First-principles data

HSE06 hybrid DFT gives intermetallic RuIrCu2Al2 (Fmm2) a volume of 13.5 Å³/atom.
r2SCAN meta-GGA predicts that Cu7Cd (Fm-3m) (at 20 GPa) has a volume of 11.3 Å³/atom.
r2SCAN meta-GGA gives mercury gallium selenide (HgGaSe2) (I4/mcm) (under 2 GPa) a volume of 23.4 Å³/atom.
rVV10 predicts that C5H5NTe3 (P-1) (+1.2% biaxial strain in the (001) plane) has a volume of 15.3 Å³/atom.